Computed values

Within r2SCAN, a (010) slab of monoclinic Na2LiRh3O6 [#12] (14.1 Å slab) is found to have an ionization potential of 3.6 eV.

A neutral tellurium self-interstitial in trigonal PtTe2 [#164] (Pt-rich case, periodic cell with 27 atoms) was studied in PBEsol (remark: doubtful: it includes the strain energy of another functional's geometry), where its E_form equals 3.3 eV.

Within PBEsol, a (110) slab of tetragonal Mg3ZnO4 [#123] (10.6 Å slab) is found to have an E_surf of 0.9 J m-2.

monoclinic In2ScAlO6 [#8] was studied in PBE, where its atomic volume equals 12 Å3/atom.

InGaBAlP4 [Pm] was studied in PW91 (remark: doubtful: it includes the strain energy of another functional's geometry), where its alloy formation enthalpy from the Amm2 parent compounds InGa2AlP4 and InB2AlP4 equals 23.06 meV/atom.

Li2ScAg2 [C2/m] was studied in PBEsol, where its electronic DOS in a window of about ±0.4 eV centered on the Fermi energy equals 0.459 states/eV per atom.

A (010) film of Sc2Pt3Si2 (about 9 Å thick) was studied in PBEsol, where its a equals 4.028 Å, its b lattice parameter equals 6.339 Å, its mean NN distance equals 2.529 Å and its out-of-plane distance between the outermost atoms equals 7.149 Å.

monoclinic Sb4SSe2Te3 [#8] was studied in PBE+D3(BJ), where its average interlayer distance d equals 9.618 Å.

A (110) slab of zinc-blende SnC (slab thickness 5.3 Å, H-passivated) was studied in HSE06@PBE, where its computed lowest direct band-gap energy E_dir equals 3.326 eV.

Within PBEsol, monoclinic TiSiGe [#13] is found to have an electronic DOS in a window of about ±0.4 eV centered on the Fermi energy of 0.355 states/eV per atom.

Within PBE, a sheet of Sn8TeS3Se4 (remark: doubtful: it includes the strain energy of another functional's geometry) is found to have an E_mix (reference: Sn2SSe and Sn2TeSe sheets of the same type) of 0.633 meV/atom.

A (11-20) slab of AlBN2 (roughly 7 angstroms thick, using the ordered phase's crystallographic axes, outermost aluminum atoms replaced by indium) was studied in PBE0@PBE, where its computed E_gap equals 2.5 eV.